Calculated properties

We ran r2SCAN+rVV10 on C4H10CaN8O6 [P-1] and found that its elastic shear modulus is 12.6 GPa, its Young's modulus of elasticity is 33.5 GPa, its transverse contraction ratio is 0.33, its mass density is 1.95 g/cm³, its B is 25.2 GPa and its universal elastic anisotropy index is 13.
We ran r2SCAN+rVV10 shifted to the HSE06 gap on AgCsMnSe2 [I-4m2] and found that its ordinary refractive index at 589 nm is 2.63 and its refractive index along the c axis at 589 nm is 2.48.
We ran r2SCAN shifted to the HSE06 gap on AgCsF6Pb [P312] and found that its long-wavelength refractive index is 1.48, its high-frequency dielectric constant is 2.19, its RI at 589 nm is 1.50, its birefringence Δn at long wavelengths is 0.023, its Δn at 589 nm is 0.032 and its Abbe number is 30.
We ran r2SCAN on MgNiBi [P4/nmm] and found that its enthalpy of formation is -0.16 eV per atom.